Computed values

Within transition-state theory on r2SCAN+rVV10, the reaction AcOH → OAc* + H* (by O-H scission; AcOH = acetic acid) on amorphous Al2O3 with 7.2 OH per nm² (1.11 nm² cell, gas at 10 Pa) (remark: this method missed its lab check on sticking probabilities; includes a surface proton's move; one patch of a glass that a learned potential made; the slab has a lower form) is found to have a log10(ν / s⁻¹) of the reaction out of the adsorbed state at 250 °C of 13.6 and a log10 of the rate constant from the adsorbed state in s⁻¹ at 250 °C of 11.0. The reaction HfCl4 → HfCl3* + Cl* on amorphous Ta₂O₅ with 4.7 OH per 100 Å² of surface (A = 1.27 nm², P = 10 Pa) was studied in transition-state theory on r2SCAN+rVV10 (remark: this method missed its lab check on sticking probabilities; an unconfirmed saddle; one patch of a glass that a learned potential made; the slab has a lower form; with estimated vibrations), where its log10(ν / s⁻¹) of the reaction out of the adsorbed state at 250 °C equals 13.5 and its log10 of the rate constant from the adsorbed state in s⁻¹ at 250 °C equals 7.9. The reaction O-H* + HfCp(NMe2)3 → O-Hf(C5H5)(NMe2)2* + HNMe2 (HfCp(NMe2)3 = (cyclopentadienyl)tris(dimethylamido)hafnium) at a full inhibitor layer of hexanethiol (bound by HexSH + OH* → C6H13S* + H2O; 4.2 per nm²) on amorphous HfO₂ with 6.7 OH per 100 Å² of surface (A = 1.19 nm², P = 10 Pa) was studied in transition-state theory on r2SCAN+rVV10 (remark: not checked against measurements; from a constrained structure, not a true saddle; one patch of a glass that a learned potential made; with estimated vibrations), where its log10(ν / s⁻¹) of the reaction out of the adsorbed state at 250 °C equals 8.1 and its log10 of the rate constant from the adsorbed state in s⁻¹ at 250 °C equals -40.6. The reaction Ru(tmm)(CO)3 → Ru(tmm)(CO)2* + CO* (Ru(tmm)(CO)3 = tricarbonyl(trimethylenemethane)ruthenium) at a full inhibitor layer of pyridine (bound by pyridine → C5H4N* + ½ H2; 4.7 per nm²) on bare W(110) surface (A = 1.48 nm², P = 10 Pa) was studied in transition-state theory on r2SCAN+rVV10 (remark: not checked against measurements; a higher saddle may lie on the way; an unconfirmed saddle; the inhibitors move aside, over an unknown barrier; with estimated vibrations), where its log10(ν / s⁻¹) of the reaction out of the adsorbed state at 250 °C equals 10.4 and its log10 of the rate constant from the adsorbed state in s⁻¹ at 250 °C equals -13.4. The reaction Si-H* + SiH3Cl → Si-SiH2Cl* + H2 on Si(100)-(2×1) with H-Si-Si-H surface dimers (one H per dimer atom) (A = 1.18 nm², P = 10 Pa) was studied in transition-state theory on r2SCAN+rVV10 (remark: this method missed its lab check on sticking probabilities; with estimated vibrations), where its log10(ν / s⁻¹) of the reaction out of the adsorbed state at 250 °C equals 12.8 and its log10 of the rate constant from the adsorbed state in s⁻¹ at 250 °C equals -5.9. Within transition-state theory on r2SCAN+rVV10, the reaction [C4H11O3P]* + Ru(dmbd)(CO)3 → [C4H11O3P]Ru(dmbd)(CO)2* + CO (Ru(dmbd)(CO)3 = tricarbonyl(2,3-dimethylbutadiene)ruthenium) at a full inhibitor layer of butylphosphonic acid (bound by BuPO3H2 → PC4H10O3* + ½ H2; 5.7 per nm²) on bare Ru(0001) surface (A = 1.57 nm², P = 10 Pa) (remark: not checked against measurements; from a constrained structure, not a true saddle; the reference layer relaxed to a lower form; with estimated vibrations) is found to have a log10(ν / s⁻¹) of the reaction out of the adsorbed state at 250 °C of 11.7 and a log10 of the rate constant from the adsorbed state in s⁻¹ at 250 °C of -56.6. The reaction O-[C4H12NSi]* + MoCp2H2 → O-MoH(C5H5)2* + [C4H12NSi]H (MoCp2H2 = bis(cyclopentadienyl)dihydridomolybdenum) at a full inhibitor layer of bis(dimethylamino)dimethylsilane (bound by SiMe2(NMe2)2 + H* → SiC4H12N* + C2H7N; 2.1 per nm²), less one molecule per cell, on amorphous SiO2 with 4.1 OH per nm² (1.45 nm² cell, gas at 10 Pa) was studied in transition-state theory on r2SCAN+rVV10 (remark: not checked against measurements; an unconfirmed saddle; one patch of a glass that a learned potential made; the reference layer relaxed to a lower form; the slab has a lower form; with estimated vibrations), where its log10(ν / s⁻¹) of the reaction out of the adsorbed state at 250 °C equals 12.7 and its log10 of the rate constant from the adsorbed state in s⁻¹ at 250 °C equals -15.9. The reaction Hf(NEtMe)4 → Hf(NEtMe)3* + NEtMe* (Hf(NEtMe)4 = tetrakis(ethylmethylamido)hafnium) on bare Cu(111) surface (A = 1.48 nm², P = 10 Pa) was studied in transition-state theory on r2SCAN+rVV10 (remark: this method missed its lab check on sticking probabilities), where its log10(ν / s⁻¹) of the reaction out of the adsorbed state at 250 °C equals 12.1 and its log10 of the rate constant from the adsorbed state in s⁻¹ at 250 °C equals 8.3. The reaction MoO2Cl2 → MoOCl2* + O* at a full inhibitor layer of aniline (bound by aniline → C6H6N* + H*; 4.5 per nm²) on bare C54 TiSi₂(001) surface (A = 1.57 nm², P = 10 Pa) was studied in transition-state theory on r2SCAN+rVV10 (remark: not checked against measurements; from a constrained structure, not a true saddle; the slab has a lower form; the top may be a constrained point on the way into the layer; with estimated vibrations), where its log10(ν / s⁻¹) of the reaction out of the adsorbed state at 400 °C equals 12.1 and its log10 of the rate constant from the adsorbed state in s⁻¹ at 400 °C equals 3.5. The reaction Ru(tmm)(CO)3 → Ru(tmm)(CO)2* + CO (Ru(tmm)(CO)3 = tricarbonyl(trimethylenemethane)ruthenium) at a full inhibitor layer of 3-hexyne (bound by hexyne + H* → C6H11*; 2.7 per nm²), less one molecule per cell, on amorphous TiO2 with 4.1 OH per nm² (1.46 nm² cell, gas at 10 Pa) was studied in transition-state theory on r2SCAN+rVV10 (remark: not checked against measurements; an unconfirmed saddle; one patch of a glass that a learned potential made; with estimated vibrations), where its log10(ν / s⁻¹) of the reaction out of the adsorbed state at 250 °C equals 12.7 and its log10 of the rate constant from the adsorbed state in s⁻¹ at 250 °C equals -2.8. Within transition-state theory on r2SCAN+rVV10, the reaction O-H* + HfCpCl3 → O-Hf(C5H5)Cl2* + HCl (HfCpCl3 = trichloro(cyclopentadienyl)hafnium) on hydroxylated monoclinic ZrO2(-111), with 4.5 bridging OH per nm² (1.33 nm² cell, gas at 10 Pa) (remark: this method missed its lab check on sticking probabilities; a higher saddle may lie on the way; an unconfirmed saddle; an upper limit; includes a rearrangement of the surface; with estimated vibrations) is found to have a log10(ν / s⁻¹) of the reaction out of the adsorbed state at 250 °C of 12.3 and a log10 of the rate constant from the adsorbed state in s⁻¹ at 250 °C of -2.8. The reaction Si-H* + Ru(tmm)(CO)3 → Si-Ru(CO)3(tmm·H)* (Ru(tmm)(CO)3 = tricarbonyl(trimethylenemethane)ruthenium) on dimerized (100) face of Si₀.₅Ge₀.₅ (2×1 reconstruction, every dimer atom singly H-terminated) (A = 1.22 nm², P = 10 Pa) was studied in transition-state theory on r2SCAN+rVV10 (remark: this method missed its lab check on sticking probabilities; from a constrained structure, not a true saddle; one random arrangement of the alloy; with estimated vibrations), where its log10(ν / s⁻¹) of the reaction out of the adsorbed state at 250 °C equals 12.2 and its log10 of the rate constant from the adsorbed state in s⁻¹ at 250 °C equals -4.6. Within transition-state theory on r2SCAN+rVV10, the reaction Ru(tmm)(CO)3 → Ru(tmm)(CO)2* + CO (Ru(tmm)(CO)3 = tricarbonyl(trimethylenemethane)ruthenium) at a full inhibitor layer of hexafluoroacetylacetone (enol) (bound by Hhfac + NH2* → C5HO2F6* + NH3; 1.7 per nm²) on amorphous Si₃N₄, surface groups: 4.3 NH₂/nm² + 4.3 NH/nm² (A = 1.16 nm², P = 10 Pa) (remark: not checked against measurements; an unconfirmed saddle; its edge-sharing tetrahedra may be unusually reactive; one patch of a glass that a learned potential made; the slab has a lower form; with estimated vibrations) is found to have a log10(ν / s⁻¹) of the reaction out of the adsorbed state at 250 °C of 13.5 and a log10 of the rate constant from the adsorbed state in s⁻¹ at 250 °C of -10.4. Within transition-state theory on r2SCAN+rVV10, the reaction [C2H3O2]* + Ru(EtCp)2 → EtCp* + [C2H3O2]Ru(EtCp)* (Ru(EtCp)2 = bis(ethylcyclopentadienyl)ruthenium) at a full inhibitor layer of acetic acid (bound by AcOH → C2H3O2* + ½ H2; 6.8 per nm²) on bare Co(0001) (1.47 nm² cell, gas at 10 Pa) (remark: not checked against measurements; a surface atom is drawn up, over an unknown barrier; from a constrained structure, not a true saddle; with estimated vibrations) is found to have a log10(ν / s⁻¹) of the reaction out of the adsorbed state at 250 °C of 13.1 and a log10 of the rate constant from the adsorbed state in s⁻¹ at 250 °C of -46.1. Within transition-state theory on r2SCAN+rVV10, the reaction Ti(NMe2)4 → Ti(NMe2)3* + NMe2* (Ti(NMe2)4 = tetrakis(dimethylamido)titanium) on bare Mo(110) surface (A = 1.12 nm², P = 10 Pa) (remark: this method missed its lab check on sticking probabilities; with estimated vibrations) is found to have a log10(ν / s⁻¹) of the reaction out of the adsorbed state at 250 °C of 13.2 and a log10 of the rate constant from the adsorbed state in s⁻¹ at 250 °C of 8.3. The reaction [C6H6N]* + Mo(C6H6)2 → [C6H6N]Mo(C6H6)* + C6H6 at a full inhibitor layer of aniline (bound by aniline → C6H6N* + ½ H2; 4.5 per nm²) on bare TiN(100) (1.78 nm² cell, gas at 10 Pa) was studied in transition-state theory on r2SCAN+rVV10 (remark: not checked against measurements; a structure isn't fully relaxed; from a constrained structure, not a true saddle; with estimated vibrations), where its log10(ν / s⁻¹) of the reaction out of the adsorbed state at 250 °C equals 12.7 and its log10 of the rate constant from the adsorbed state in s⁻¹ at 250 °C equals -42.0. The reaction N-H* + Ru(cymene)(chd) → N-Ru(chd)(cymene·H)* (Ru(cymene)(chd) = (1,3-cyclohexadiene)(p-cymene)ruthenium) on AlN(0001) with every outermost Al atom capped, 75% by NH₂ and 25% by NH₃ (A = 1.00 nm², P = 10 Pa) was studied in transition-state theory on r2SCAN+rVV10 (remark: this method missed its lab check on sticking probabilities; a lower path may exist; crowded by its periodic images; the polar slab has an unscreened field; with estimated vibrations), where its log10(ν / s⁻¹) of the reaction out of the adsorbed state at 250 °C equals 11.9 and its log10 of the rate constant from the adsorbed state in s⁻¹ at 250 °C equals -12.6. The reaction OH* + BuSH → SBu* + H2O (BuSH = butanethiol) on amorphous Si₂N₂O (1.7 NH₂/nm², 3.4 OH/nm², 3.4 NH/nm²) (A = 1.18 nm², P = 10 Pa) was studied in transition-state theory on r2SCAN+rVV10 (remark: this method missed its lab check on sticking probabilities; its edge-sharing tetrahedra may be unusually reactive; one patch of a glass that a learned potential made; the slab has a lower form; with estimated vibrations), where its log10(ν / s⁻¹) of the reaction out of the adsorbed state at 250 °C equals 11.5 and its log10 of the rate constant from the adsorbed state in s⁻¹ at 250 °C equals -4.1. The reaction Ge2H6 → GeH3* + GeH3* on Ge(100)-(2×1) with H-Ge-Ge-H surface dimers (one H per dimer atom) (A = 1.28 nm², P = 10 Pa) was studied in transition-state theory on r2SCAN+rVV10 (remark: this method missed its lab check on sticking probabilities; with estimated vibrations), where its log10(ν / s⁻¹) of the reaction out of the adsorbed state at 250 °C equals 12.3 and its log10 of the rate constant from the adsorbed state in s⁻¹ at 250 °C equals -11.7.